Simulation summary

Crystal & System & Theory & Remark & Result \\
\hline
gaseous CoCp(CO)(py) & py: pyridine & r²SCAN-D4//PBE0-D3(BJ) & a ground state's spin is unsure & energy of the singlet state above the triplet state -37.1 kJ/mol \\
gaseous MoOI2 & - & PW6B95-D3(BJ)//ωB97X-D3(BJ) & the singlet is spin-contaminated, so the true gap may be twice this & energy of the singlet state with respect to the triplet state 25.4 kJ/mol \\
gaseous Rh(HCOO)Cl2 & - & PW6B95-D3(BJ)//ωB97X-D3(BJ) & - & energy of the singlet state with respect to the triplet state 19.9 kJ/mol \\
gaseous Mo(C2H5)Cl3 & - & PW6B95-D3(BJ)//ωB97X-D3(BJ) & the singlet is spin-contaminated, so the true gap may be twice this & energy of the singlet state with respect to the triplet state 37.8 kJ/mol \\